| Crystal | Method | Remark | Thermochemical threshold at 0 K [eV] |
|---|---|---|---|
| gas-phase dissociative ionization e⁻ + ZnCp2 → ZnCp + Cp⁺ + 2 e⁻ | ωB97M-V//ωB97X-D3(BJ) | not checked against measurements | 10.82 |
| gas-phase dissociative electron attachment e⁻ + SiF3(OEt) → SiF3 + OEt⁻ | ωB97M-V//ωB97X-D3(BJ) | not checked against measurements | 3.84 |